alpha-quartz silicon dioxide, Cd at the Si position, net spin 1 μB at charge +1 and 0 μB at charge 0 by DD-r2SCAN (remark: it has rearranged away from the named sites; the same atoms are lower as another defect; such values missed their lab check) → vertical emission energy if radiative (electron capture at charge +1) 5.64 eV, vertical photoionization energy (electron release from charge 0) 8.93 eV, vertical emission energy if radiative (hole capture at charge 0) 1.65 eV, vertical photoionization energy (hole release from charge +1) 4.94 eV
regular Hf-O bonding site near the all-amorphous interface of HfO2 on InGaZnO4, 2.4 Å into the amorphous HfO2 from interface 1, total charge 0, reaction: among the atoms of Hf-O + H2, a step that breaks O-H, Hf-H, Hf-O, Hf-H, Hf-O, Hf-O, Hf-O and Hf-O and forms Zn-O, O-Hf, O-H, Hf-O, Hf-O, Hf-O and O-H by HSE (remark: one path at one site in one model; an end point may not be fully relaxed; not checked against measurements) → energy of the initial state relative to the neutral site alone and H2 in the gas 1.25 eV
ZrO2 in the tetragonal P42/nmc structure with Al replacing 6.25% of the cations, charge-balanced by vacancies on 1.56% of the O sites, clamped to the polar phase's (111) plane at -2% biaxial strain, in its own lowest orientation, one quasi-random Zr30Al2O63 cell by r²SCAN (remark: the same calculation in r2SCAN+rVV10 missed its lab check; the tetragonal cell is distorted, and is tetragonal only on average) → mean static permittivity (at fixed strain) 33.6, static permittivity normal to the film (at fixed strain, with its fourfold axis at about 55° to the film's normal) 35.3, lowest principal static permittivity (at fixed strain) 19.1, middle principal static permittivity (at fixed strain) 39.3, highest principal static permittivity (at fixed strain) 42.3
an isolated pair of neutral Ti and Ru atoms, lowest electronic state found, spin-unrestricted by scalar-relativistic CCSD(T) (remark: unlike r2SCAN's) → net number of unpaired spins (0.3 Å apart) 0.00, net number of unpaired spins (0.35 Å apart) 0.00, net number of unpaired spins (0.45 Å apart) 2, net number of unpaired spins (0.5 Å apart) 2
hydroxylated α-Al2O3(0001) with 15.3 bridging OH/nm², reaction O-H* + Si2H6 → O-SiH3* + SiH4 (first ligand exchange), 1.37 nm² cell by ωB97M-V//r2SCAN+rVV10 (remark: r2SCAN+rVV10 missed its lab check on barriers; a lower path may exist) → activation barrier (from the adsorbed state) 1.51 eV, transition-state energy (relative to the separated reactants) 1.07 eV, reverse barrier (from the adsorbed products) 0.90 eV, overall barrier (largest rise from any state to a later one, desorption included) 1.51 eV
dissociation of VO2Cl⁻ into VO2 and Cl⁻ in the gas phase by ωB97M-V//ωB97X-D3(BJ) (remark: not checked against measurements; unsure, as CCSD(T) disagrees) → dissociation energy at 0 K 3.72 eV
amorphous GaZnO_x (Ga/Zn = 2/1), Ga atom (with a share of the trapped electrons; neighbours O at 1.91, 1.92 and 1.94 Å; nearest metal Ga at 2.40 Å; 2.02 Å from the defect) at an O vacancy holding one H (charge -1; as H on metal; the missing O was bonded to 2 Ga and 1 Zn; nearest metals Ga at 1.3 Å, Ga at 2.0 Å, Zn at 2.1 Å, Ga at 3.1 Å and Ga at 3.3 Å) by HSE06 on r2SCAN geometries (remark: such values missed their lab check; a learned potential made the glass; metals trap two of the electrons, and in HSE06 such forms are almost never as stable as charge +1) → quadrupole coupling C_Q of ⁷¹Ga -19.4 MHz, field-gradient asymmetry η 0.54
gaseous acac⁻, singlet, anion of: the neutral radical of the acetylacetonato ligand by ωB97X-D3(BJ) → Hirshfeld charge on each CH3 group -0.04 e, least positive Hirshfeld charge on one C atom that bears no H 0.03 e, most positive Hirshfeld charge on one C atom that bears no H 0.04 e, Hirshfeld charge on each O atom -0.39 e, Hirshfeld charge on the CH group -0.21 e
bare W(110), (cyclopentadienyl)tris(dimethylamido)hafnium adsorbed on a full inhibitor layer of pyrrole (bound by pyrrole → C4H4N* + ½ H2; 4.7 per nm²), less one molecule per cell,, 1.48 nm² cell by transition-state theory on r2SCAN+rVV10 (remark: not checked against measurements; with estimated vibrations) → Arrhenius activation energy of molecular desorption (250 °C) 1.07 eV, log10 of the prefactor of molecular desorption in s⁻¹ (250 °C) 19.1, log10 of the rate constant of molecular desorption in s⁻¹ (150 °C) 6.3, log10 of the rate constant of molecular desorption in s⁻¹ (250 °C) 8.8, log10 of the rate constant of molecular desorption in s⁻¹ (350 °C) 10.4
amorphous indium gallium zinc oxide with an atomic ratio of In:Ga:Zn = 3:1:2, Ga atom (bonded to 5 O; 3.14 Å from the defect) at interstitial H (charge -1; as H on metal; nearest metals Zn at 1.6 Å, Zn at 1.7 Å, Ga at 3.1 Å, In at 3.3 Å and In at 3.3 Å) by LAK on r2SCAN geometries (remark: such values missed their lab check; a learned potential made the glass; usually not the lowest form at this charge) → quadrupole coupling C_Q of ⁷¹Ga -22.9 MHz
amorphous In-Zn oxide (In:Zn = 1:3), O atom (bonded to 2 In and 2 Zn; 3.20 Å from the defect) at an O vacancy (charge 0; the missing O was bonded to 1 In and 3 Zn; nearest metals Zn at 1.7 Å, In at 1.9 Å, Zn at 2.1 Å, Zn at 2.4 Å and Zn at 3.2 Å) by LAK on r2SCAN geometries (remark: such values missed their lab check; a learned potential made the glass; it may ionize in a larger cell) → quadrupole coupling C_Q of ¹⁷O 1.36 MHz
amorphous Si3N4 surface with 4.3 NH2 nm⁻² and 4.3 NH nm⁻², reaction [CHO2]* + Hf(NMe2)4 → NMe2* + [CHO2]Hf(NMe2)3 (Hf(NMe2)4 = tetrakis(dimethylamido)hafnium) at a full inhibitor layer of HCOOH (bound by HCOOH + NH2* → CHO2* + NH3; 4.3 per nm²), 1.16 nm² cell, gas at 10 Pa by transition-state theory on optB88-vdW//r2SCAN+rVV10 (remark: not checked against measurements; an unconfirmed saddle; its edge-sharing tetrahedra may be unusually reactive; one patch of a glass that a learned potential made; other bonds change too; the slab has a lower form; with estimated vibrations) → log10 of the rate constant of the reaction from the adsorbed state in s⁻¹ (250 °C) 3.5
ligand-transfer intermediate in the gas-phase reaction Ga(CH3)3 + BH3 → GaH(CH3)2 + BH2CH3, singlet, with both the old and the new bonds by ωB97X-D3(BJ) → Ga-C distance (bond that the reaction breaks) 2.28 Å, Ga-C Mayer bond order (bond that the reaction breaks) 0.32, B-H distance (bond that the reaction breaks) 1.31 Å, B-H Mayer bond order (bond that the reaction breaks) 0.47, Ga-H distance (bond that the reaction forms) 1.73 Å, Ga-H Mayer bond order (bond that the reaction forms) 0.46
clean Ru(0001), RuO4 adsorbed on a full inhibitor layer of hexafluoroacetylacetone (enol) (bound by Hhfac → C5HO2F6* + ½ H2; 2.5 per nm²), less one molecule per cell,, 1.57 nm² cell by transition-state theory on optB88-vdW//r2SCAN+rVV10 (remark: not checked against measurements; with estimated vibrations) → Arrhenius activation energy of molecular desorption (250 °C) 4.05 eV, log10 of the rate constant of molecular desorption in s⁻¹ (150 °C) -30.6, log10 of the rate constant of molecular desorption in s⁻¹ (250 °C) -21.3, log10 of the rate constant of molecular desorption in s⁻¹ (350 °C) -15.1
the aqueous oxidation of the Si-H bond of Si(OSiH3)3-H (a cluster model of silicon's native oxide) by H2O2 with H3O⁺, 3 further explicit waters, etchant at 1 mol/L, its parts already together, multistep oxidation by r2SCAN-D4/SMD//B3LYP-D4 (remark: this method missed its lab check) → Gibbs energy barrier at 25 °C (largest rise from the reactants or any minimum reached first) 79.7 kJ/mol, log10 of the Eyring rate per bond in s⁻¹ (25 °C, 1 mol/L of preassociated etchant) -1.2
bimolecular gas-phase exchange WCl6 + BH3 → WHCl5 + BH2Cl by transition-state theory with Eckart tunneling on CCSD(T)//ωB97X-D3(BJ) (ωB97X-V for some structures) (remark: not checked against measurements; one step's saddle wasn't found in DFT; its basis overbinds saddles with such heavy atoms, so the barrier is probably too low) → log10 of the rate constant in cm³ molecule⁻¹ s⁻¹ (100 °C, high-pressure limit) -15.8, log10 of the rate constant in cm³ molecule⁻¹ s⁻¹ (200 °C, high-pressure limit) -15.0, log10 of the rate constant in cm³ molecule⁻¹ s⁻¹ (300 °C, high-pressure limit) -14.4, log10 of the rate constant in cm³ molecule⁻¹ s⁻¹ (400 °C, high-pressure limit) -14.0
(20-25) twin grain boundary in WC-structured WC by r²SCAN (remark: not checked against measurements; a lower structure may exist; the work of separation may be too high; may not be converged) → work of separation 6.54 J/m²
amorphous phase of ZrO2, reaction Zr-O + H2O → Zr-OH + H-O of one molecule with one Zr-O bond, at one 2.02 Å bond picked as typical, with the attacked Zr bonded to 7 O, and the leaving O to 3 Zr at angles of 107° and 145° to the bond by PBE0-D3(BJ) on r2SCAN+rVV10 geometries (remark: the same calculation in r2SCAN+rVV10 missed its lab check on reaction energies; a learned potential made the glass; other bonds change too; the search is unsure in glasses with a metal; the attacked bond doesn't fully break) → reaction energy (from the free gas and the empty glass, negative if favourable) 0.30 eV
aqueous Ge-O scission with HCl as the etching species (GeCl3-OGeH3 cluster for GeO2), 3 further explicit waters, etchant at 1 mol/L, its parts already together, associative path by B3LYP-D4/C-PCM (remark: this method missed its lab check) → Gibbs energy rise at 25 °C (between the two points that set ωB97M-V's barrier) 55.0 kJ/mol
bare RuAl(110), Cl atom (bonded to Al, and to Ru of the surface; one of 2 alike) of intact adsorbed AlCl3, coverage 1.00 per nm² by r2SCAN ΔSCF on r2SCAN+rVV10 geometries (remark: its lab check passed, but had no case like this; at best metastable, as a reacted form is lower) → core-level Cl 2p3/2 binding energy (from the Fermi level, calibrated to one measured line) 198.86 eV
brookite TiO2 with 2 Bi for Ti and 1 O vacancy in 8 formula units, lowest arrangement found, stress-free, space group P1 by HSE06 on r2SCAN+rVV10 geometries (remark: not checked against measurements; the brookite cell is partly reconstructed; the brookite cell's phonons weren't tested) → theoretical band gap 3.64 eV
Al0.75Sc0.25N, layered hexagonal, buckling suppressed by constraint, Ge dopant on 12.5% and compensating V_cation on 4.17% of cation sites, stress-free, one quasi-random Al28Sc12Ge6N48 cell by r2SCAN+rVV10 → volume per cation site 21.51 Å³, c/a ratio 1.264
gas-phase reaction ZnCl(OEt) → ZnCl(OH) + C2H4 by ωB97M(2)//PBE0-D3(BJ) (remark: not checked against measurements) → activation enthalpy at 298 K (one step) 250.9 kJ/mol
a-InGaZnO4 (cooling rate 3 K/ps), Zn atom (bonded to 4 O; 3.31 Å from the defect) at an O vacancy (charge +2; the missing O was bonded to 2 In and 1 Ga; nearest metals In at 2.5 Å, In at 2.6 Å, Ga at 2.6 Å, Ga at 3.2 Å and Zn at 3.2 Å) by HSE06 on r2SCAN geometries (remark: such values missed their lab check; a learned potential made the glass) → quadrupole coupling C_Q of ⁶⁷Zn -23.4 MHz